Calculated properties

| crystal | space group | case | functional | remark | result |
|---|---|---|---|---|---|
| aminated m-HfO2(001) (3.8 μ-NH2 nm⁻², 3.8 μ-OH nm⁻²) | - | O atom (in ClMoO2; bonded to Mo) of the adsorbed product of the step N-H* + MoO2Cl2 → N-MoO2Cl* + HCl, surface concentration Γ = 0.95 nm⁻² | HSE06 ΔSCF on r²SCAN+rVV10 geometries | its lab check passed, but had no case like this; the surface is metastable, as it has a lower form; the product may have lower forms | O 1s binding energy (referenced to the vacuum level of the adsorbate-free surface, calibrated to one measured line) 535.29 eV; oxygen 1s core-electron binding energy shift (ΔCEBE) from the same level in the substrate 0.60 eV |
| bare amorphous InGaZnO4 | - | Mg atom (bonded to 2 C, and to 2 O of the surface) of intact adsorbed MgCp2, coverage 0.86 per nm² | PBEsol ΔSCF on r²SCAN+rVV10 geometries | its lab check passed, but had no case like this; one small patch, and a learned potential made the glass; partly dissociated, with a bond stretched by over 18%; its calibration, in a metal, may not carry over; at best metastable, as a reacted form is lower | Mg 2p3/2 binding energy (referenced to the vacuum level of the adsorbate-free surface, calibrated to one measured line) 55.95 eV |
| a-InZnO (In:Zn = 1:5) | - | O atom (bonded to 1 In and 3 Zn at 2.00 to 2.16 Å), defect-free, melt-quenched sample 1 | HSE06 on r²SCAN geometries | such values missed their lab check; a learned potential made the glass | ¹⁷O quadrupole coupling constant (C_Q) 2.08 MHz |
| the gas-phase reaction Sr(Me-amd)2 + H2O → Sr(OH)(Me-amd) + HMe-amd | - | Me-amd: N,N'-dimethylacetamidinato | ωB97M(2)//PBE0-D3(BJ) | not checked against measurements | enthalpy change of the reaction at 298 K 35.2 kJ mol⁻¹ |
| second transition state in the aqueous cleavage of the Si-O bond of Si(CH3)-O at a corner of the cage Si4O6, whose other corners bear H (a cluster model of a low-k organosilicate) by HF | - | 3 further explicit waters, etchant at 1 mol/L, associative path; at this point: Si-O breaks and 2 H transfers | ωB97M-V/SMD//B3LYP-D4 | - | bond order (Wiberg) of the Si–O linkage to the departing fragment 0.39; charge of the central Si in Knizia's intrinsic atomic orbital scheme 1.80 e; leaving O atom charge (IAO) -1.01 e |
| the gas-phase reaction Y(NEtMe)3 → YH(NEtMe)2 + MeN=CHMe | - | - | transition-state theory on r²SCAN-D4//PBE0-D3(BJ) | not checked against measurements; the saddle lies below the separated products | log10(k∞/s⁻¹) at 200 °C 0.6; log10(k∞/s⁻¹) at 300 °C 4.1; log10(k∞/s⁻¹) at 400 °C 6.5 |
| amorphous SiO2 with 4.1 Si-CH3 per nm² | - | C atom (in C2H6Ga; bonded to 3 H and Ga; one of 2 alike) of reacted GaMe3 (split into C2H6Ga (on O) and CH3 (on Si)), coverage 0.69 per nm² | r²SCAN on r²SCAN+rVV10 geometries | one small patch, and a learned potential made the glass; other products may be lower | ground-state q_Bader(C) -0.40 e; net Bader charge of the core-ionized carbon atom, core-hole charge included -1.23 e; Bader electrons gained by the adsorbate upon core-hole creation (overestimates the charge transfer) 0.14; CLS_max − CLS_min for C 1s over like atoms (initial state) 0.11 eV |
| surface reaction SiF3I_ads → SiF3_ads + I_ads on NiSi(111), Ni/Si termination | - | - | rev-vdW-DF2 | - | length of the breaking Si-I bond in the transition state 2.54 Å; ν_imag of the transition state (magnitude, slab frozen) 87 1/cm; q_Bader(ads) at the TS -0.18 e; ΔZPE‡ (forward) -0.02 eV |
| splitting of Mo(C2H5)F3* into co-products MoF3* and C2H5* on the (110) face of molybdenum | - | - | RPBE//rev-vdW-DF2 | - | forward activation barrier from the adsorbed reactant 0.46 eV |
| a-GaZnO (Ga:Zn = 5:1) | - | O atom (neighbours Ga at 1.85 Å (which has 4 O), Ga at 1.87 Å (5 O), Zn at 2.08 Å (4 O)), defect-free, melt-quenched sample 2 | DFT-r2SCAN | not checked against measurements; a learned potential made the glass | O 1s binding energy shift without final-state effects, relative to the O average in the defect-free film 0.07 eV |
| an O vacancy in amorphous In-Ga-Zn oxide (In:Ga:Zn = 1:3:2) | - | 168-atom sample no. 7 | HSE06 (relaxed in HSE06) | a learned potential made the glass; not checked against measurements; the highest saddle's energy is only estimated | effective long-range hopping barrier with the deepest site as energy zero, charge +2 1.38 eV |
| otherwise clean Si(001)-(2×1) with rebonded SB step edges | - | reaction SiH2Cl* → SiH2* + Cl* (decomposition of an adsorbed fragment; the group's Cl moves to a surface Si atom that is three or more bonds from its site, and its Si atom bonds to a surface Si atom that is bonded to its site) at two neighbouring rebonded atoms at a step's foot (Si-SiH2Cl and Si-Cl), lateral cell area of 4.73 nm² | transition-state theory on RPBE//r²SCAN+rVV10 | r2SCAN+rVV10 missed its lab check on barriers; a bare dimer is flat rather than buckled in some state; its electronic state is in doubt; the steps were kept buckled, though a level form with spins is lower in some methods | log k (base 10, s⁻¹), 400 °C 4.9; log k (base 10, s⁻¹), 600 °C 6.8; log k (base 10, s⁻¹), 800 °C 8.0; log k (base 10, s⁻¹), 1000 °C 8.8 |
| cubic Mo3Si | Pm-3n, cubic | silicon atoms randomly occupying molybdenum lattice sites, Mo-site fraction 4%, overall site fraction 3.1/100, no phonons, direction-averaged | r²SCAN + Kubo-Greenwood on PBEsol geometries | not checked against measurements | residual electrical resistivity 43.5 micro-ohm cm; ρ_res/c (c = defect concentration) 14 μΩ cm per % of sites |
| [1-10] Σ3 asymmetric tilt GB of face-centered cubic Al, boundary plane (55-4)/(-1-18) | - | - | DFT-r2SCAN | - | minimum Al–Al separation 2.70 Å |
| O at the coherent twin boundary of a Σ3 (111)[1-10] symmetric tilt bicrystal of fcc Rh | - | interstitial solute, areal density 1.33 nm⁻² | LAK + Landauer transport | the same calculation in r2SCAN missed its lab check on pure metals' clean boundaries; the solute hardly binds there; the solute's site lies off the boundary plane; may not be converged | change in specific resistance relative to the clean grain boundary 0.0816 fΩ m²; area-normalized resistance 0.149 fΩ m²; mean electron reflectivity 25.0 %; areal Landauer conductance 1.679 ×10¹⁵ S/m² |
| electron-attachment-induced fragmentation of vapor-phase MnI(CO)5 into Mn(CO)5⁻ and neutral I | - | - | PBE0-D3(BJ)//ωB97X-D3(BJ) | not checked against measurements; the double hybrid and the other functionals disagree | thermochemical reaction threshold ΔE(0 K) -0.26 eV |
| gas-phase reaction ZrCpMe3 → ZrCpMe2 + Me | - | - | PBE0-D3(BJ) | - | d_reactant(Zr-C), leaving ligand 2.234 Å; sum of Wiberg-Mayer bond orders to the leaving ligand 0.85; relaxed force constant (1/compliance constant) of the scissile bond 171 N/m; QTAIM charge of the leaving ligand in the reactant -0.57 e; vertical electronic dissociation energy (unrelaxed fragments) 355 kJ mol⁻¹ |
| gaseous PbF3 | - | name: lead trifluoride | B2GP-PLYP-D3(BJ)//ωB97X-D3(BJ) | not checked against measurements | vertical ionization energy 11.76 eV; first adiabatic ionization energy 10.92 eV; VEA 4.58 eV; electron affinity (adiabatic) 5.14 eV; anion vertical electron detachment energy (VEDE) 5.51 eV |
| wurtzite AlN | - | Al vacancy, charge 0, spin 3/2, about C3v symmetry, nucleus: Al with 4 N at 1.86 to 1.89 Å, 1.86 Å from the atom with the most spin, mean of 6 alike | DFT-HSE06 | - | e²qQ/h of ²⁷Al -2.69 MHz; EFG asymmetry parameter η 0.63; spin density integrated over the atom's Voronoi cell -0.001 electrons; l = 0 projected spin population in the atom's PAW sphere -0.003 electrons; p-projected spin magnetization within the atom's PAW sphere -0.004 electrons; integrated d spin density inside the atomic PAW sphere 0.004 electrons |
| gas-phase dissociative ionization e⁻ + Ru(EtCp)(CO) → Ru(EtCp)⁺ + CO + 2 e⁻ | - | - | ωB97M-V//ωB97X-D3(BJ) | not checked against measurements | thermochemical reaction threshold ΔE(0 K) 7.74 eV |
| sinoite (Si2N2O) | - | Si-site Fe, charge -1, spin 5/2, about C1 symmetry, nucleus: N with 2 Si at 1.67 to 1.68 Å and 1 Fe at 1.90 Å, 1.9 Å from the atom with the most spin | r²SCAN on HSE06 geometries | in a test radical the isotropic part was over 25% off the all-electron value | ¹⁴N Fermi contact hyperfine constant 6.17 MHz; nitrogen-14 anisotropic hyperfine parameter (A∥ − a)/2 0.84 MHz |
| a-InGaO (In:Ga = 1:1) | - | Ga atom (bonded to 5 O; 2.94 Å from the defect) at an O vacancy holding one H (charge -1; as H on metal; the missing O was bonded to 1 In and 2 Ga; nearest metals Ga at 1.9 Å, Ga at 2.0 Å, In at 2.2 Å, In at 3.1 Å and Ga at 3.2 Å) | DFT-r2SCAN | not checked against measurements; a learned potential made the glass; it may ionize in a larger cell; metals trap two of the electrons, and in HSE06 such forms are almost never as stable as charge +1; without the cell's charged background, about 0.2 eV higher per unit of positive charge; with the core hole its sign may differ | Ga 1s binding energy shift without final-state effects, relative to the Ga average in the defect-free film -0.18 eV; change in the atom's initial-state Ga 1s binding energy on introducing the defect -0.06 eV |
| clean (110) surface of GaAs | - | reacted SiCl4 (split into Cl3Si (on As) and Cl (on Ga)), surface concentration Γ = 0.74 nm⁻² | r²SCAN on r²SCAN+rVV10 geometries | other products may be lower | adsorption-induced vacuum level shift ΔE_vac (relative to the surface without adsorbate) 0.19 eV |
| hydroxylated m-ZrO2(-111) surface (4.5 bridging OH/nm²) | - | reaction Hf(MeCp)2Me2 → Hf(MeCp)2Me* + Me* (Hf(MeCp)2Me2 = dimethylbis(methylcyclopentadienyl)hafnium), slab cell with a surface area of 1.33 nm² | r²SCAN+rVV10 | - | transition-state Bader charge of the reacting Zr atom 2.64 e; transition-state Bader charge of the reacting O atom -1.29 e; transition-state Bader charge of the reacting Hf atom 2.21 e; transition-state Bader charge of the reacting C atom -0.56 e |